First-principles data

When rhombohedral Hf2AgZn16 in R3m, #160 is calculated with DFT (r2SCAN), the mean Hf Bader volume is 16.8 Å³, the mean Ag Bader volume is 18.3 Å³ and the mean Zn Bader volume is 14.2 Å³. We ran DFT (r2SCAN) on monoclinic Au7Zn2Ga in C2/c, #15 and found that its mean Au Bader volume is 19.1 Å³, its mean Zn Bader volume is 11.1 Å³ and its mean Ga Bader volume is 11.8 Å³.